Simulation summary

a hole in rutile SnO2 at strains of 0% and +2.5% | PBEsol with a tuned U | polaron self-trapping energy: 0.186 eV | barrier for a single hop: 0.392 eV | vertical (optical) detrapping energy: 1.54 eV